DFT results

1. α-Ta$_5$Si$_3$: WC density of states within about 0.4 eV of the Fermi level 0.368 states/eV per atom
2. CdPbSeTe (P3m1): RPBE lowest optical phonon at the zone centre (negative if imaginary) 22.03 cm⁻¹
3. γ2′-CdAu: PBEsol formation energy -0.18 eV/atom; vs measured: CdAu (phase not stated): formation enthalpy = -9.28 kcal/mol (298.15 K)
4. ferroelectric LiTaO3 (R3c): PBEsol (remark: doubtful) mean electron effective mass 0.94 m_e
5. Pd2Co2GeSi (P-6m2): PBE (remark: not the ground state; doubtful) volume 13.3 Å³/atom
6. Co$_2$RhAl (R$\bar{3}$m), on the lattice of IrRhCo2: PBEsol mean distance to the nearest neighbour 2.548 Å, mean distance from the Al site to its 12 nearest neighbours 2.574 Å
7. beta-Ni$_3$Sb (Fm$\bar{3}$m): PET-OMat-S (machine-learned potential) (remark: without LO-TO splitting) highest zone-center phonon frequency 225 cm-1
8. HgCdSSe (R3m): PET-MAD-S 1.6 (machine-learned potential) (remark: without LO-TO splitting) highest zone-center phonon frequency 242 cm-1